Compound	Case	Theory	Remark	Molecular adsorption energy (negative if bound) [eV]
bare TiN(100)	Mo(CO)6 adsorbed on a full inhibitor layer of pyrrole (bound by pyrrole → C4H4N* + ½ H2; 3.9 per nm²), less one molecule per cell,, 1.78 nm² cell	r2SCAN+rVV10	not checked against measurements; the inhibitors move aside, over an unknown barrier	-1.18
OH-terminated amorphous HfO2 (6.7 OH nm⁻²)	(cyclopentadienyl)trimethoxohafnium adsorbed on a full inhibitor layer of butanethiol (bound by BuSH + OH* → C4H9S* + H2O; 3.3 per nm²), less one molecule per cell,, lateral cell area: 1.19 nm²	r2SCAN+rVV10	not checked against measurements; one patch of a glass that a learned potential made	-1.56
dehydrated surface of amorphous SiO2 bearing strained, exposed Si centers and 1.4 free OH groups per square nanometer	(1-ethyl-1,4-cyclohexadiene)(ethylbenzene)ruthenium adsorbed, lateral cell area: 1.45 nm²	optB88-vdW//r2SCAN+rVV10	not checked against measurements; a lower, reacted state exists; one patch of a glass that a learned potential made; the slab has a lower form	-1.23
W (110), bare	tris(cyclopentadienyl)lanthanum adsorbed on a full inhibitor layer of butanethiol (bound by BuSH → C4H9S* + ½ H2; 6.1 per nm²), lateral cell area: 1.48 nm²	r2SCAN+rVV10	not checked against measurements	-0.62
Ru (0001), bare	RuO4 adsorbed on a full inhibitor layer of 1-octanethiol (bound by OctSH → C8H17S* + ½ H2; 5.7 per nm²), lateral cell area: 1.57 nm²	r2SCAN+rVV10	not checked against measurements; it binds more strongly between the inhibitors; the adsorbed precursor is ionized, so this holds only at about one per cell	-0.78